First-principles data

amorphous InGaZnO4 bearing 6.9 OH groups per square nanometer, surface Zn atom (bonded to 3 O, and to Cl of the adsorbate; 0.8 Å below the adsorbate-free surface's top heavy atom) beside intact adsorbed AlMe2Cl, coverage 0.86 × 10¹⁴ cm⁻² / r2SCAN ΔSCF on r2SCAN+rVV10 geometries (remark: its lab check passed, but had no case like this; one small patch, and a learned potential made the glass; the surface is metastable, as it has a lower form; its calibration, in a metal, may not carry over; a bond of the surface opens) / core-level Zn 2p3/2 binding energy (from the vacuum level of the adsorbate-free surface, calibrated to one measured line): 1026.54 eV
hydroxylated wurtzite ZnO(0001), with 5.6 bridging OH per nm², Zn atom (in C2H5O3Zn; bonded to C, and to 2 O of the surface) of the adsorbed product of the step O-ZnEt* + O3 → O-Zn(CH2CH2-OOOH)* (earlier: ZnEt2 binds at O-H and loses Et as C2H6), coverage 0.92 per nm² / PBEsol ΔSCF on r2SCAN+rVV10 geometries (remark: its lab check passed, but had no case like this; the slab has an unscreened polarization field; the slab's own field lowers the top's lines by roughly 0.2 eV against the substrate's; its calibration, in a metal, may not carry over; the product may have lower forms) / core-level Zn 2p3/2 binding energy (from the vacuum level of the adsorbate-free surface, calibrated to one measured line): 1024.86 eV